Calculated properties

[DFT-r2SCAN] praseodymium iridium germanide PrIr2Ge2 (P4/nmm, #129), iridium-193 Mössbauer spectra: ⟨δ⟩ relative to Ir metal = 0.10 mm/s
[DFT-r2SCAN] La8Ir4Pd (C2/m), 193Ir Mössbauer spectrum: ⟨δ⟩ relative to Ir metal = 3.60 mm/s